Simulation summary

r2SCAN meta-GGA gives La₄Ru (I4₁/amd, No. 141) a field gradient Vzz (La) of 12.1 ×10²¹ V/m², a field gradient's asymmetry (La) of 0.39, a quadrupole coupling size (La) of 60.4 MHz, a highest NQR line (La) of 12.7 MHz, a field gradient Vzz (Ru) of -21.3 ×10²¹ V/m² and a field gradient's asymmetry (Ru) of 0.00. r2SCAN meta-GGA predicts that Cu₂O₁₁Ta₄ (C2/c, No. 15) has an elastic constant (C11) of 254 GPa, an elastic constant (C12) of 221 GPa, an elastic constant (C13) of 142 GPa, an elastic constant (C22) of 238 GPa, an elastic constant (C23) of 104 GPa and an elastic constant (C33) of 363 GPa. r²SCAN+rVV10 gives Mo₃S₄Se₂Te₂W (P3m1, No. 156) a mean Bader basin volume (W) of 13.4 Å³, a mean Bader basin volume (Mo) of 13.9 Å³, a mean Bader basin volume (Te) of 26.9 Å³, a mean Bader basin volume (Se) of 23.9 Å³ and a mean Bader basin volume (S) of 22.0 Å³. r2SCAN meta-GGA predicts that MgYZn₁₀ (Pmmm, No. 47) has a plasma frequency of 5.27 eV, a rms Fermi velocity of 8.33 ×10⁵ m/s, a resistivity times mean free path of 15.9 ×10⁻¹⁶ Ω m², a lowest plasma frequency of 4.32 eV, a highest plasma frequency of 6.34 eV and a resistivity times mean free path along best axis of 11.9 ×10⁻¹⁶ Ω m². r²SCAN shifted to the HSE06 gap+SOC gives Ba₂BiInTe₅ (Cmc2₁, No. 36) a computed onset above band gap of 0.11 eV, an onset of direct absorption at 10 per μm of 1.73 eV, a direct absorption at 589 nm of 20 per μm and an efficiency of an ideal solar cell 0.5 μm thick by direct absorption of 29.8 %. r2SCAN meta-GGA gives ScSiZn (P6₃/mmc, No. 194) a mean interband ε2 from 800 to 2500 nm of 22. r2SCAN meta-GGA gives monoclinic CaGa₂O₄ an electron effective mass of 0.39 electron masses. r²SCAN+rVV10 predicts that AgBrCl₆Ru (P1, No. 1) has a magnetisation of 0.093 T.